Calculated properties

| Crystal | System | Method | Remark | Result |
|---|---|---|---|---|
| gaseous MoCl4(OH) | name: tetrachloro(hydroxo)molybdenum | G0W0@ωB97X-D3(BJ)//ωB97X-D3(BJ) | not checked against measurements | binding energy of occupied level 13 counted down from the HOMO, degenerate levels counted once 15.0 eV; binding energy of occupied level 14 counted down from the HOMO, degenerate levels counted once 15.1 eV; binding energy of occupied level 15 counted down from the HOMO, degenerate levels counted once 18.7 eV; binding energy of occupied level 16 counted down from the HOMO, degenerate levels counted once 24.7 eV; binding energy of occupied level 17 counted down from the HOMO, degenerate levels counted once 25.5 eV; binding energy of occupied level 18 counted down from the HOMO, degenerate levels counted once 32.1 eV |
| Mn substituting for Ru at the coincidence interface of RuAl(110) with Si-terminated 3C-SiC(111) | area per solute 1.64 nm², supercell with 13:20 surface cells, rotation angle 16.1°, in-plane strains in SiC of 0.8% and -1.3% | GGA-PBEsol | not checked against measurements; an idealized interface, with no sites tried inside the SiC | solute segregation energy to the energetically preferred site from a substitutional site in bulk RuAl (negative if bound) -0.17 eV |